Simulation summary

formula; space group; case; functional; remark; surface energy [J/m^2]
SrNi2Pt3; P6/mmm; (30-31) surface; r²SCAN; -; 1.66
MnRh16Pt7; Cm; (20-1) surface; r²SCAN; -; 2.41
BaPt2S3; P41212; (201) surface; r²SCAN; may be polar; 0.91
Mo4 Na4 O16 Th1 (100) surface; I41/a; -; r²SCAN; -; 0.51
Co3 Fe1 (111) surface; Pm-3m; -; r²SCAN; -; 2.53
Ag1 In1 Mg2 S4 (120) surface; Pmn21; -; r²SCAN; -; 0.53
ditantalum silicide (133) surface; Fddd; -; r²SCAN; -; 2.65
Ni1 Sb2 Zn1 (11-20) surface; P-3m1; no spin; r²SCAN; -; 0.59
Ge1 Mg2 N4 Sn1 (210) surface; Pmn21; -; r²SCAN; -; 1.74
CdSeO3; Pnma; (110) surface; r2SCAN+rVV10; -; 0.65
Bi2 Mg1 Sn1 (110) surface; I-42d; -; r2SCAN+rVV10; -; 0.49
Hg3 In2 S1 Se5 (10-10) surface; R3; -; r2SCAN+rVV10; -; 0.40